| Compound | Symmetry | Theory | Formation energy [eV atom⁻¹] |
|---|---|---|---|
| CaMg₂Pt₂ | I4/mmm | MACE-MPA-0 (machine-learned potential) | -0.81 |